Relaxed structures from a DFT study of interstitial Mn in GaAlAs2 (P-4m2)

They can include metastable forms and reference structures, such as a clean host or a free molecule. Learned potentials proposed many of the starting structures, and made any amorphous part.

A periodic cell (Al12As24Ga12Mn, charge -1, atomic moments summing to 2.5 μB), relaxed in r2SCAN:
49
Lattice="-4.0142 -8.0284 -5.6691 4.0142 -8.0284 5.6691 -8.0284 4.0142 5.6691" pbc="T T T"
Al -2.017 -10.085 -2.82
Al -2.013 -6.064 -2.814
Al -5.997 -6.022 -2.787
As -2 -12.093 -1.42
As -5.988 -8.076 -1.425
As -1.984 -8.076 -1.416
As -5.993 -4.051 -1.369
As -1.991 -4.062 -1.412
Ga -3.982 -12.08 0.037
Ga -3.982 -8.071 0.018
Ga 0.018 -8.082 0.029
Ga -3.971 -4.065 0.046
Ga -11.978 -4.049 -0.039
Ga -7.996 -4.068 0.053
As 0.003 -14.051 1.437
As -3.984 -10.069 1.443
As 0.014 -10.094 1.429
As -3.988 -6.079 1.447
As 0.013 -6.067 1.422
As -0.013 -2.09 1.447
Mn -1.964 -0.063 1.361
As -8.018 -6.082 1.453
As -8.016 -2.058 1.457
As -3.998 -2.09 1.464
Al -5.995 -10.075 2.85
Al -1.976 -10.1 2.855
Al -5.997 -6.068 2.855
Al -1.977 -6.068 2.853
Al -5.992 -2.065 2.865
Al -1.996 -2.113 2.892
As 2.024 -8.079 4.177
As -5.972 -12.095 4.253
As -5.995 -8.075 4.262
As -1.981 -8.085 4.257
As -6.004 -4.068 4.274
As -1.993 -4.088 4.298
As -5.997 -0.056 4.259
Ga -8.021 -8.069 5.669
Ga -3.987 -8.092 5.69
Ga 0.011 -8.077 5.665
Ga -3.999 -4.074 5.717
Ga -3.978 -0.056 5.676
Ga -8.014 -0.044 5.681
As -3.991 -6.096 7.112
As 0.027 -6.03 7.126
As -3.993 -2.051 7.114
Al -6.002 -6.085 8.504
Al -1.974 -6.084 8.521
Al -6.007 -2.048 8.503

A periodic cell (Al12As24Ga12Mn, charge -1, atomic moments summing to 2.5 μB), relaxed in r2SCAN with forces of up to 0.14 eV/Å left:
49
Lattice="-4.0142 -8.0284 -5.6691 4.0142 -8.0284 5.6691 -8.0284 4.0142 5.6691" pbc="T T T"
Al -6.018 -6.027 -2.85
Al -2.005 -6.029 -2.819
As -5.993 -8.04 -1.453
As -2.042 -3.991 -1.463
As -1.961 -12.019 -1.419
As -2.036 -8.055 -1.445
As -6.039 -4.021 -1.446
Ga -3.967 -12.051 -0.004
Ga -4.011 -8.051 -0.009
Ga -7.989 -8.022 -0.032
Ga -0.036 -8.031 -0.005
Ga -8.037 -4.017 -0.017
Ga -4.023 -4.031 -0.021
Ga -0.066 -3.954 0.022
As 0.007 -14.028 1.419
As -4.024 -10.046 1.412
As -0.006 -10.01 1.417
As -8.05 -6.025 1.402
As -4.04 -6.037 1.404
As -8.039 -2.037 1.431
As -3.984 -2.022 1.375
As -0.001 -1.983 1.407
As -0.068 -5.974 1.642
Al -6.035 -10.035 2.816
Al -2.015 -10.039 2.822
Al 1.995 -10.008 2.825
Al -10.046 -6.029 2.814
Al -6.049 -6.031 2.805
Al -5.971 -2.035 2.764
Al -1.999 -2.026 2.816
Al -2.098 -6.04 2.886
Al 2.017 -6 2.866
As -5.923 0.029 4.141
As -6.034 -12.039 4.222
As -6.025 -8.032 4.23
As 2.026 -8.017 4.247
As -5.905 -4.049 4.181
As -2.032 -8.053 4.262
As -1.964 -4.015 4.25
Mn -6.824 -1.977 5.298
Ga -8.02 -12.018 5.678
Ga -4.029 -8.07 5.683
Ga -8.003 -8.004 5.69
Ga 0.014 -8.029 5.663
Ga -3.951 -4.049 5.663
As -4.033 -6.047 7.086
As -0.003 -6.024 7.082
As -4.048 -2.008 7.057
Al -2.026 -6.003 8.465

A periodic cell (Al12As24Ga12Mn, charge +1, atomic moments summing to 3.8 μB), relaxed in r2SCAN:
49
Lattice="-4.0142 -8.0284 -5.6691 4.0142 -8.0284 5.6691 -8.0284 4.0142 5.6691" pbc="T T T"
Al -6.081 -6.046 -2.794
Al -2.009 -6.038 -2.767
As -2.003 -12.065 -1.436
As -6.016 -8.06 -1.429
As -2.005 -8.061 -1.417
As -6.008 -4.022 -1.435
As -2.003 -4.018 -1.417
Ga -0.014 -12.004 -0.006
Ga -4.014 -8.051 0
Ga -7.997 -4.102 -0.014
Ga -4.007 -4.035 0.002
Ga -0.045 -0.099 -0.002
As -0.041 -14.086 1.43
As -4.01 -10.061 1.405
As 0.006 -10.039 1.423
As -8.041 -6.069 1.406
As -3.999 -6.043 1.404
As 0.003 -6.044 1.41
As 0.006 -2.056 1.431
As -7.996 -2.038 1.427
As -4.01 -2.025 1.404
Al -6.033 -10.045 2.772
Al -2.012 -10.049 2.82
Al -10.03 -6.04 2.836
Al -6.016 -5.978 2.764
Al -1.999 -6.039 2.825
Al -2.01 -2.031 2.826
Al -5.964 -2.023 2.869
As -6.027 -12.111 4.193
As -6.017 -7.988 4.172
As -2.003 -8.049 4.23
As 1.999 -8.045 4.223
As -6.024 -4.036 4.241
As -2.004 -4.036 4.228
As -6.024 -0.008 4.234
Ga 0 -4.027 5.648
Mn -6.028 -10.053 5.669
Ga 0.003 -8.054 5.658
Ga -3.99 -7.993 5.66
Ga -8.026 -4.028 5.668
Ga -4.002 -4.023 5.651
Ga -8.021 -0.03 5.67
Ga -4.012 -0.032 5.65
As -4.029 -6.016 7.075
As 0.009 -6.038 7.058
As -4.032 -2.029 7.065
Al -2.005 -6.086 8.433
Al -6.02 -6.044 8.499
Al -6.02 -2.023 8.489

A periodic cell (Al12As24Ga12Mn, charge -1, atomic moments summing to 2.5 μB), relaxed in r2SCAN:
49
Lattice="-4.0142 -8.0284 -5.6691 4.0142 -8.0284 5.6691 -8.0284 4.0142 5.6691" pbc="T T T"
Al -2.011 -10.086 -2.8
Al -6.01 -6.029 -2.835
Al -2.007 -5.975 -2.81
As -2.014 -12.063 -1.391
As -6.019 -8.034 -1.433
As -1.994 -8.025 -1.446
As -5.988 -4.015 -1.43
As -2.001 -4.001 -1.392
Ga -7.978 -4.008 -0.052
Ga -4.019 -12.053 0.032
Ga 0.012 -12.03 0.018
Ga -3.999 -8.033 -0.014
Ga -3.996 -4.02 0.039
Mn -10.018 -4.025 1.322
As 0.002 -14.008 1.436
As -4.016 -10.027 1.424
As 0.007 -10.019 1.425
As -8.054 -6.064 1.428
As -4.022 -6.036 1.437
As 0.006 -6.025 1.421
As -8.043 -1.966 1.422
As -4.021 -2.006 1.437
As -0.005 -2.039 1.445
Al -6.027 -10.032 2.821
Al -2.005 -10.027 2.83
Al -6.048 -6.025 2.831
Al -1.999 -6.018 2.835
Al -6.045 -2.002 2.836
Al -1.998 -2.018 2.846
As -6.029 -12.047 4.165
As -6.032 -8.031 4.232
As -2.004 -8.026 4.242
As 2.005 -8.034 4.233
As -6.019 -4.014 4.234
As -6.021 -0.001 4.238
As -2.008 -4.02 4.258
Ga 3.991 -8.028 5.644
Ga -4.027 -8.03 5.654
Ga 0.005 -8.041 5.672
Ga -8.018 -4.007 5.666
Ga -4.016 -4.021 5.681
Ga -8.006 0.004 5.69
Ga -4.017 -0.005 5.661
As -4.02 -6.034 7.076
As 0.001 -6.048 7.097
As -4.021 -2.009 7.078
Al -6.011 -6.036 8.501
Al -2.012 -6.035 8.488
Al -6.015 -1.999 8.5

A periodic cell (Al12As24Ga12Mn, charge -1, atomic moments summing to 2.6 μB), relaxed in r2SCAN with forces of up to 0.12 eV/Å left:
49
Lattice="-4.0142 -8.0284 -5.6691 4.0142 -8.0284 5.6691 -8.0284 4.0142 5.6691" pbc="T T T"
Al -2.021 -10.014 -2.824
Al -6.125 -6.024 -2.741
Al -2.019 -6.009 -2.702
As -2.016 -12.033 -1.438
As -6.045 -8.047 -1.382
As -1.966 -8.041 -1.377
As -5.99 -3.994 -1.397
As -1.949 -3.976 -1.38
Ga -4.003 -12.037 -0.001
Ga -3.998 -8.024 0.011
Ga 0.031 -8.049 0.048
Ga -7.991 -4.053 -0.006
Ga -3.97 -4.006 0.003
Ga 0.035 -3.978 0.054
As 0.031 -10.093 1.39
As -3.994 -10.037 1.407
As -8.045 -6.035 1.427
As -3.996 -6.011 1.417
As 0.024 -6.015 1.425
As -8.114 -1.998 1.392
As -4.026 -2.003 1.422
As 0.015 -1.939 1.401
As -0.066 -14.033 1.722
Al -1.975 -10.057 2.806
Al -5.998 -10.045 2.815
Al -6.023 -5.987 2.802
Al -1.986 -6.019 2.833
Al -6.051 -2.002 2.827
Al -1.996 -1.987 2.822
Al 2.021 -6.03 2.86
As -5.891 -12.094 4.14
As -5.908 -7.982 4.139
As 2.01 -8.056 4.227
As -1.956 -8.048 4.216
As -6.031 -4.007 4.23
As -1.994 -4.003 4.23
As -6.024 -0.009 4.246
Ga -8.024 -11.947 5.638
Mn -6.482 -10.039 5.586
Ga -8.037 -8.113 5.648
Ga -3.958 -7.995 5.62
Ga -4.005 -3.999 5.643
Ga 0.033 -8.043 5.662
Ga -4.029 -0.036 5.697
As -4.015 -6.017 7.059
As -0.007 -6.034 7.069
As -4.017 -2.032 7.1
Al -2.019 -6.062 8.472
Al -6.016 -6.039 8.489

A periodic cell (Al12As24Ga12Mn, atomic moments summing to 3.1 μB), relaxed in r2SCAN:
49
Lattice="-4.0142 -8.0284 -5.6691 4.0142 -8.0284 5.6691 -8.0284 4.0142 5.6691" pbc="T T T"
Al -2.016 -10.179 -2.767
Al -6.016 -6.035 -2.83
As -1.986 -8.033 -1.508
As -6.033 -8.025 -1.416
As -5.981 -4.008 -1.44
As -2.002 -3.969 -1.361
As -2.006 -12.119 -1.35
Ga -7.969 -3.979 -0.07
Ga -3.994 -8.029 -0.038
Ga -4.01 -4.011 0.046
Mn -10.021 -4.033 1.319
As 0.022 -14.026 1.447
As -4.006 -10.024 1.4
As 0.005 -10.025 1.418
As -8.067 -6.039 1.427
As -4.014 -6.037 1.419
As 0 -6.043 1.417
As -8.029 -1.951 1.429
As -4.019 -2.001 1.439
As 0.004 -2.044 1.473
Al -6.017 -10.015 2.801
Al -2.007 -10.02 2.821
Al -6.036 -6.016 2.82
Al -2.004 -6.023 2.836
Al -6.027 -1.999 2.848
Al -2.015 -2.01 2.864
Al -10.007 -1.89 2.87
As -6.029 -12.032 4.151
As -6.029 -8.024 4.221
As -2.009 -8.029 4.244
As 1.99 -8.042 4.245
As -6.011 -4.014 4.23
As -6.03 0.004 4.242
As -2.009 -4.022 4.254
Ga -4.031 -8.013 5.646
Ga 3.975 -8.047 5.636
Ga -8.016 -4.019 5.645
Ga -7.991 -8.024 5.692
Ga -0.013 -8.036 5.68
Ga -4.014 -4.018 5.675
Ga -0.021 -4.037 5.705
Ga -8 -0.006 5.702
Ga -4.039 -0.004 5.668
As -4.021 -6.026 7.077
As -0.001 -6.045 7.107
As -4.022 -2.009 7.077
Al -6.013 -6.026 8.497
Al -2.02 -6.036 8.491
Al -6.017 -2.024 8.499

A periodic cell (Al12As24Ga12Mn, atomic moments summing to 3.2 μB), relaxed in r2SCAN with forces of up to 0.13 eV/Å left:
49
Lattice="-4.0142 -8.0284 -5.6691 4.0142 -8.0284 5.6691 -8.0284 4.0142 5.6691" pbc="T T T"
Al -6.068 -6.037 -2.824
Al -2.016 -6.072 -2.746
As -1.984 -12.073 -1.419
As -2.002 -8.081 -1.391
As -6.021 -8.047 -1.434
As -6.018 -4.022 -1.446
As -1.994 -4.025 -1.424
Ga -4.006 -12.041 -0.008
Ga -4.023 -8.058 0.009
Ga 0.009 -8.067 0.017
Ga -8.026 -4.094 -0.035
Ga -4.004 -4.023 -0.024
Ga -0.033 -0.109 0.001
As -4.041 -10.054 1.435
As 0.013 -10.082 1.415
As -8.043 -6.051 1.403
As 0.009 -6.054 1.418
As -4.005 -6.023 1.388
As 0.008 -2.063 1.445
As -8.05 -2.046 1.431
As -4.013 -2.022 1.4
As -0.011 -14.133 1.457
Al -2.012 -10.053 2.808
Al -2.007 -6.034 2.819
Al -6.019 -5.925 2.761
Al -5.998 -1.998 2.838
Al -2.014 -2.027 2.831
Al -6.039 -10.016 2.879
Al -10.021 -6.052 2.851
As -5.995 -7.899 4.127
As -6.044 -12.129 4.205
As 2.008 -8.063 4.22
As -1.999 -8.049 4.213
As -6.026 -3.992 4.242
As -2.001 -4.034 4.233
As -6.022 -0.002 4.238
Mn -6.048 -10.02 5.645
Ga 0.005 -8.054 5.648
Ga -7.97 -8.038 5.629
Ga -4.015 -8.02 5.605
Ga -4.003 -4.021 5.66
Ga -8.02 -0.034 5.678
Ga -4.008 -0.034 5.665
As -4.022 -6.044 7.051
As -0.003 -6.038 7.053
As -4.01 -2.03 7.088
Al -2.013 -6.081 8.441
Al -6.011 -6.056 8.486
Al -6.01 -2.027 8.499

A periodic cell (Al12As24Ga12Mn, charge +2, atomic moments summing to 4.4 μB), relaxed in r2SCAN:
49
Lattice="-4.0142 -8.0284 -5.6691 4.0142 -8.0284 5.6691 -8.0284 4.0142 5.6691" pbc="T T T"
Mn -4.041 -8.031 -2.842
Al -6.098 -5.964 -2.821
As -2.043 -12.067 -1.411
As -6.084 -8.033 -1.383
As -1.974 -8.033 -1.384
As -6.041 -4.001 -1.398
As -2.047 -4.001 -1.409
Ga -8.048 -4.01 0.012
Ga -4.043 -4.026 0.02
Ga -4.026 -8.038 0.103
As -0.018 -14 1.4
As -4.027 -10.063 1.444
As -8.02 -6.016 1.423
As -4.025 -6.013 1.446
As -0.015 -2.059 1.398
As -8.024 -2.008 1.417
As -4.045 -2.012 1.414
As -0.019 -10.044 1.456
As -0.017 -6.023 1.454
Al -6.036 -10.035 2.847
Al -9.994 -6.077 2.843
Al 2.005 -6.034 2.844
Al -2.083 -2.072 2.846
Al -9.991 -1.96 2.839
Al -6.034 -2.021 2.841
Al -2.03 -10.031 2.86
Al -6.028 -6.034 2.855
Al -2.027 -6.035 2.861
As -6.017 -12.046 4.241
As 1.967 -8.037 4.247
As -6.019 -4.021 4.244
As -6.034 -0.001 4.23
As -6.014 -8.038 4.253
As -2.022 -8.033 4.26
As -2.023 -4.036 4.268
Ga -8.038 -7.927 5.597
Ga -8.046 -0.107 5.603
Ga -4.015 -8.023 5.685
Ga -0.025 -8.032 5.68
Ga -7.932 -4.019 5.747
Ga -4.027 -4.029 5.682
Ga -0.027 -4.024 5.688
Ga -4.128 -0.019 5.754
As -4.028 -6.026 7.095
As -0.032 -6.031 7.089
As -4.023 -2.034 7.107
Al -6.017 -6.021 8.506
Al -2.031 -6.016 8.502
Ga -4.028 -4.013 11.25

A periodic cell (Al24As48Ga24Mn, charge +1, atomic moments summing to 3.7 μB), relaxed in r2SCAN:
97
Lattice="8.0284 0 -11.3381 4.0142 12.0426 -5.6691 8.0284 4.0142 11.3381" pbc="T T T"
Al 10.035 10.044 -14.171
As 14.059 12.023 -12.77
As 10.029 12.052 -12.768
As 10.026 8.042 -12.748
Ga 12.048 12.077 -11.372
Ga 11.971 8.135 -11.277
As 8.013 2.003 -9.92
As 7.996 6.02 -9.931
As 8.025 10.042 -9.926
As 12.053 10.121 -9.9
As 16.06 14.05 -9.924
As 11.972 6.2 -9.729
Al 10.022 1.989 -8.517
Al 10.029 10.034 -8.513
Al 14.063 10.066 -8.495
Al 9.923 6.003 -8.439
As 6.022 4.02 -7.097
As 10.03 3.98 -7.084
As 6.016 8.037 -7.099
As 10.035 8.042 -7.094
As 6.024 12.038 -7.095
As 10.029 12.014 -7.071
As 14.069 12.065 -7.084
As 14.085 8.096 -7.039
Ga 8.021 4.012 -5.672
Ga 12.038 4.019 -5.663
Ga 12.043 8.037 -5.667
Ga 8.032 8.066 -5.698
Ga 4.027 12.04 -5.671
Ga 8.013 12.033 -5.667
Ga 12.055 12.035 -5.681
Ga 16.073 12.048 -5.658
As 3.992 1.998 -4.276
As 8.034 2.007 -4.262
As 4.016 6.009 -4.271
As 12.062 6.03 -4.254
As 8.083 6.056 -4.305
As 4.004 10.024 -4.255
As 12.042 14.043 -4.261
As 8.025 10.033 -4.235
As 12.046 10.04 -4.25
As 16.085 10.059 -4.215
As 16.064 14.056 -4.247
Al 6.077 6.002 -2.959
Al 6.003 1.891 -2.904
Al 10.058 6.04 -2.853
Al 6.004 10.03 -2.855
Al 2.009 2 -2.833
Al 10.044 2.011 -2.847
Al 2.038 6.03 -2.814
Al 14.062 6.024 -2.833
Al 14.054 10.04 -2.835
Al 10.042 10.053 -2.839
Al 14.051 14.044 -2.849
As 6.2 3.941 -1.617
As 10.12 4.03 -1.45
As 1.991 4.012 -1.424
As 14.075 4.013 -1.428
As 6.005 7.985 -1.404
As 10.045 8.039 -1.435
As 14.041 8.032 -1.427
As 14.042 12.046 -1.43
As 10.043 12.066 -1.441
Ga 8.135 3.946 -0.066
Ga 3.968 3.978 0
Ga 12.09 4.018 0.004
Mn 5.704 5.704 -0.013
Ga 12.041 8.043 -0.001
Ga 16.038 8.022 -0.002
Ga 8.061 8.064 -0.004
Ga 8.04 12.056 -0.019
Ga 12.04 12.052 -0.007
Ga 16.037 12.052 -0.001
As 4.007 1.999 1.42
As 7.986 6.007 1.396
As 12.024 6.031 1.411
As 12.035 10.047 1.415
As 8.027 10.056 1.416
As 12.042 14.054 1.416
Al 6.019 2.034 2.82
Al 10.034 6.012 2.844
Al 14.032 6.028 2.83
Al 10.035 10.043 2.825
Al 14.032 10.043 2.832
Al 10.04 14.049 2.828
Al 14.047 14.052 2.825
Al 6.007 6.089 2.948
As 10.014 4.003 4.233
As 10.016 8.033 4.232
As 10.033 12.044 4.24
As 6.015 4.027 4.253
Ga 12.029 4.008 5.645
Ga 12.037 8.019 5.638
Ga 8.023 4.021 5.675
Ga 8.054 8.056 5.711
Ga 12.038 12.039 5.655
As 8.036 6.027 7.094

A periodic cell (Al24As48Ga24Mn, atomic moments summing to 2.9 μB), relaxed in r2SCAN:
97
Lattice="8.0284 0 -11.3381 4.0142 12.0426 -5.6691 8.0284 4.0142 11.3381" pbc="T T T"
Al 10.107 10.033 -14.243
As 10.145 7.992 -12.83
As 14.089 12.042 -12.765
As 10.142 12.078 -12.828
Mn 9.227 10.031 -11.67
Ga 12.1 8.001 -11.353
Ga 12.095 12.067 -11.351
Ga 8.035 0.021 -11.321
Ga 8.04 4.007 -11.347
As 8.027 2.021 -9.908
As 8.03 6.006 -9.924
As 12.049 6.011 -9.919
As 12.009 10.034 -9.937
As 16.051 14.055 -9.913
As 7.99 10.05 -9.639
Al 10.038 2.011 -8.502
Al 10.039 6.032 -8.512
Al 14.033 10.037 -8.507
Al 10.062 10.037 -8.403
As 6.02 4.021 -7.1
As 10.029 4.022 -7.1
As 6.009 8.01 -7.078
As 10.058 8.005 -7.058
As 14.036 8.026 -7.098
As 14.042 12.046 -7.094
As 6.009 12.062 -7.074
As 10.063 12.066 -7.052
Ga 8.025 4.017 -5.678
Ga 12.026 4.017 -5.669
Ga 4.016 8.001 -5.661
Ga 8.028 8.026 -5.67
Ga 8.028 12.045 -5.668
Ga 16.051 12.039 -5.675
Ga 12.052 8.006 -5.644
Ga 12.06 12.062 -5.64
As 4.021 2.024 -4.256
As 4.065 10.031 -4.287
As 8.042 10.034 -4.254
As 12.045 10.03 -4.253
As 16.032 10.031 -4.255
As 8.033 2.015 -4.249
As 4.011 6.005 -4.24
As 8.029 6.018 -4.248
As 12.052 6.005 -4.225
As 16.071 14.045 -4.245
As 12.061 14.063 -4.223
Al 6.027 1.998 -2.838
Al 10.033 2.014 -2.833
Al 6.025 6.018 -2.836
Al 10.035 6.017 -2.83
Al 14.055 6.009 -2.817
Al 6.042 10.037 -2.841
Al 10.044 10.036 -2.839
Al 14.033 10.022 -2.833
Al 14.067 14.056 -2.814
As 2.011 4.006 -1.433
As 6.024 4.009 -1.429
As 10.033 4.014 -1.414
As 14.056 4.007 -1.405
As 6.065 8.032 -1.431
As 10.048 8.031 -1.427
As 14.057 8.022 -1.417
As 10.031 12.044 -1.428
As 13.999 12.027 -1.434
Ga 4.017 4.008 -0.011
Ga 8.024 4.011 0.004
Ga 12.042 4.011 0.003
Ga 8.052 8.031 -0.002
Ga 12.046 8.03 -0.004
Ga 8.044 12.048 0.006
Ga 12.017 12.028 0.002
Ga 15.97 12.002 0.015
As 4.012 2.01 1.419
As 8.021 6.026 1.413
As 12.021 6.023 1.417
As 8.018 10.037 1.421
As 12.028 10.028 1.428
As 12.014 14.048 1.409
Al 6.02 2.01 2.832
Al 6.021 6.017 2.834
Al 10.014 6.032 2.831
Al 14.03 6.051 2.805
Al 10.021 10.041 2.842
Al 14.047 10.04 2.824
Al 10.024 14.05 2.841
Al 13.949 14.05 2.899
As 5.999 4.013 4.248
As 9.981 4.036 4.24
As 10.032 8.033 4.246
As 10.036 12.045 4.256
Ga 7.995 4.026 5.672
Ga 11.958 4.057 5.683
Ga 8.018 8.028 5.656
Ga 12.045 8.036 5.657
As 8.022 6.029 7.093
Al 10.038 6.014 8.492
Al 10.014 10.004 8.472

A periodic cell (Al24As48Ga24Mn, charge +2, atomic moments summing to 4.4 μB), relaxed in r2SCAN:
97
Lattice="8.0284 0 -11.3381 4.0142 12.0426 -5.6691 8.0284 4.0142 11.3381" pbc="T T T"
As 10.044 12.026 -12.756
As 10.031 8.035 -12.744
As 14.054 12.024 -12.733
Ga 12.052 8.044 -11.347
Ga 12.041 12.043 -11.321
As 7.991 2.011 -9.879
As 8.031 6.049 -9.899
As 12.046 6.052 -9.901
As 8.044 10.047 -9.924
As 12.043 10.034 -9.916
As 16.053 14.046 -9.909
Al 10.041 6.022 -8.493
Al 10.044 10.023 -8.504
Al 14.051 10.037 -8.506
Al 14.052 14.049 -8.494
Al 10.038 2.01 -8.392
As 6.031 4.035 -7.086
As 10.04 4.036 -7.06
As 6.019 8.025 -7.072
As 10.047 8.026 -7.088
As 14.045 8.034 -7.095
As 6.022 12.003 -7.126
As 10.066 12.043 -7.104
As 14.056 12.04 -7.093
Ga 8.043 8.014 -5.676
Ga 12.051 8.022 -5.666
Ga 8.108 11.96 -5.67
Ga 12.065 12.032 -5.664
Ga 16.055 12.046 -5.676
Ga 19.987 15.98 -5.671
Ga 8.025 4.012 -5.648
Ga 12.053 4.012 -5.642
As 4.037 2.009 -4.268
As 4.032 6.011 -4.256
As 12.044 10.03 -4.252
As 16.045 10.034 -4.257
As 12.047 14.047 -4.261
As 8.036 2.006 -4.241
As 8.032 6.023 -4.246
As 12.042 6.023 -4.241
As 4.017 10.01 -4.233
As 8.032 10.006 -4.23
As 16.05 14.046 -4.25
Al 18.065 10.12 -2.9
Al 6.029 2.008 -2.84
Al 6.032 6.035 -2.835
Al 10.037 6.024 -2.831
Al 14.047 6.023 -2.841
Al 6.024 10.035 -2.824
Al 10.052 10.028 -2.831
Al 14.044 10.049 -2.842
Al 10.117 14.047 -2.773
Al 18.049 14.044 -2.84
Al 14.049 14.051 -2.837
As 2.012 4.058 -1.458
As 6.053 4.016 -1.436
As 10.035 4.017 -1.425
As 14.017 4.014 -1.438
As 6.029 8.031 -1.419
As 10.029 8.027 -1.421
As 14.02 8.033 -1.438
As 10.03 12.028 -1.413
As 14.043 12.046 -1.427
Mn 2.003 2.012 -0.004
Ga 8.048 4.022 0.009
Ga 12.023 4.009 0.007
Ga 4.098 4.095 0.001
Ga 8.032 8.03 0.005
Ga 12.023 8.039 0.002
Ga 15.976 8.113 -0.005
Ga 8.037 12.039 0.023
Ga 12.044 12.037 -0.002
Ga 16.039 12.055 -0.008
As 8.033 6.024 1.421
As 12.036 6.024 1.41
As 8.028 10.031 1.425
As 12.037 10.038 1.42
As 12.03 14.054 1.411
As 4.053 2.006 1.454
Al 6.038 6.032 2.837
Al 10.034 6.026 2.834
Al 10.031 10.035 2.831
Al 14.034 10.046 2.831
Al 10.03 14.037 2.832
Al 14.048 13.968 2.771
Al 13.967 6.023 2.896
As 6.011 4.028 4.25
As 10.035 4.016 4.238
As 10.031 8.031 4.242
As 10.03 12.038 4.242
Ga 8.031 4.01 5.649
Ga 12.034 8.031 5.649
Ga 12.036 4.013 5.651
Ga 8.022 8.038 5.651
Ga 12.025 12.031 5.66
As 8.004 6.022 7.063
Al 10.033 6.021 8.392

A periodic cell (Al12As24Ga12Mn, atomic moments summing to 3.1 μB), relaxed in r2SCAN:
49
Lattice="-4.0142 -8.0284 -5.6691 4.0142 -8.0284 5.6691 -8.0284 4.0142 5.6691" pbc="T T T"
Al -6.013 -6.016 -2.908
As -6.021 -8.037 -1.566
As -2.016 -12.058 -1.457
As -1.965 -8.042 -1.48
As -6.025 -4.025 -1.488
As -2 -4.034 -1.466
Ga -3.958 -7.997 -0.115
Ga -4.023 -4.007 -0.067
Ga -7.986 -4.038 -0.014
Ga -0.017 -0.034 -0.004
Mn -6.013 -8.085 1.272
As 0.013 -14.052 1.363
As -4.056 -10.064 1.387
As 0.002 -10.071 1.379
As -8.002 -6.021 1.412
As -4.008 -5.977 1.384
As 0.004 -6.04 1.398
As -8.018 -2.021 1.377
As -4.018 -2.024 1.367
As 0.004 -2.048 1.393
Al -2.022 -10.044 2.779
Al -10.027 -6.053 2.798
Al -2.006 -6.03 2.805
Al -5.988 -5.935 2.828
Al -10.03 -2.012 2.782
Al -6.009 -2.04 2.789
Al -2.013 -2.042 2.777
Al -6.023 -10.203 2.877
As -5.993 -8.058 4.131
As 2.012 -8.055 4.212
As -1.992 -8.044 4.192
As -2.007 -4.027 4.202
As -6.032 -0.041 4.205
As -6.015 -12.145 4.285
As -6.008 -3.997 4.268
Ga -3.995 -8.051 5.612
Ga -8.005 -8.047 5.59
Ga 0.007 -8.043 5.636
Ga -0.017 -4.034 5.633
Ga -8.032 -0.032 5.643
Ga -4.046 -0.041 5.591
Ga -8.019 -4.035 5.67
Ga -3.979 -4.042 5.663
As -0.004 -6.039 7.042
As -4.01 -6.062 7.052
As -3.995 -2.066 7.105
Al -1.999 -6.062 8.462
Al -6.017 -6.042 8.466
Al -6.018 -2.028 8.491

A periodic cell (Al24As48Ga24Mn, charge +2, atomic moments summing to 4.4 μB), relaxed in r2SCAN:
97
Lattice="8.0284 0 -11.3381 4.0142 12.0426 -5.6691 8.0284 4.0142 11.3381" pbc="T T T"
As 10.051 12.037 -12.765
As 14.053 12.045 -12.759
As 10.03 8.057 -12.744
Ga 12.043 8.038 -11.338
Ga 12.055 12.031 -11.34
As 8.025 2.001 -9.904
As 8.025 6.036 -9.902
As 12.042 6.048 -9.9
As 8.033 10.026 -9.908
As 12.047 10.038 -9.916
As 16.053 14.052 -9.923
Al 10.03 2.008 -8.491
Al 10.03 6.019 -8.491
Al 10.047 10.023 -8.507
Al 14.055 10.031 -8.505
Al 14.063 14.039 -8.501
As 6.044 4.013 -7.109
As 10.035 4.015 -7.088
As 6.036 8.034 -7.096
As 10.036 8.028 -7.088
As 14.048 8.03 -7.087
As 6.017 12.016 -7.075
As 10.039 12.021 -7.076
As 14.048 12.038 -7.092
Ga 8.037 4.014 -5.671
Ga 12.041 4.015 -5.665
Ga 8.037 8.043 -5.671
Ga 12.041 8.026 -5.668
Ga 8.029 12.036 -5.669
Ga 12.058 12.031 -5.666
Ga 16.045 12.057 -5.673
As 4.012 1.956 -4.278
As 8.052 2.008 -4.26
As 8.052 6.027 -4.261
As 12.044 6.024 -4.25
As 4.013 6.075 -4.276
As 16.035 10.045 -4.262
As 16.047 14.06 -4.252
As 8.03 10.042 -4.248
As 12.043 10.034 -4.247
As 4.018 10.057 -4.237
As 12.038 14.039 -4.244
Al 18.051 14.052 -2.853
Al 6.089 1.937 -2.837
Mn 4.002 4.015 -2.841
Al 10.049 6.029 -2.833
Al 14.037 6.01 -2.833
Al 6.09 6.089 -2.836
Al 6.032 10.046 -2.837
Al 10.038 10.04 -2.838
Al 14.038 10.045 -2.833
Al 17.991 10.11 -2.835
Al 10.041 14.048 -2.82
Al 14.05 14.039 -2.837
As 1.951 4.016 -1.394
As 6.062 4.014 -1.396
As 10.05 4.015 -1.433
As 14.051 4.007 -1.425
As 10.03 8.034 -1.428
As 14.027 8.029 -1.437
As 6.025 8.051 -1.407
As 10.033 12.041 -1.421
As 14.043 12.045 -1.417
Ga 16.049 15.949 -0.083
Ga 12.052 4.019 -0.003
Ga 16.041 4.02 -0.005
Ga 8.045 8.045 0.003
Ga 12.025 8.034 -0.005
Ga 8.031 12.046 -0.003
Ga 12.034 12.042 -0.004
Ga 16.04 12.041 -0.004
Ga 4.007 4.016 0.104
Ga 8.136 4.018 0.071
Ga 15.934 8.03 0.07
As 4.014 1.988 1.439
As 8.029 6.045 1.43
As 12.041 6.029 1.41
As 8.03 10.046 1.424
As 12.043 10.039 1.414
As 12.035 14.048 1.419
Al 6.027 6.019 2.849
Al 10.047 6.019 2.826
Al 14.033 6.011 2.826
Al 10.039 10.042 2.818
Al 14.033 10.043 2.828
Al 14.038 14.047 2.816
Al 10.027 14.051 2.822
As 10.01 4.014 4.237
As 10.011 8.034 4.233
As 10.017 12.043 4.239
As 6.015 4.014 4.25
Ga 12.042 8.028 5.561
Ga 12.038 12.156 5.591
Ga 8.012 4.003 5.669
Ga 8.018 8.031 5.668
As 8.006 6.023 7.078
Al 9.964 5.949 8.503
